| Formula | Symmetry | Functional | Calculated smallest direct gap [eV] | Median energy of the optical transitions [eV] |
|---|---|---|---|---|
| Cd3BeTeS3 | Amm2 | PBEsol0 | 2.537 | 7.021 |